Computed values

r²SCAN shifted to the HSE06 gap run on AlSiO₃ (space group #162) finished: long-wavelength refractive index = 1.69, electronic dielectric constant = 2.86, optical constant n at 589 nm = 1.71, long-wavelength Δn = 0.002, birefringence (λ = 589 nm) = 0.000, Vd = 62
r²SCAN shifted to the HSE06 gap run on Y₂NdLi₃Se₆ (space group #12) finished: long-wavelength refractive index = 2.46, electronic dielectric constant = 6.07, optical constant n at 589 nm = 2.64, long-wavelength Δn = 0.101, birefringence (λ = 589 nm) = 0.136, direct absorption edge (α = 1 μm⁻¹) = 3.39 eV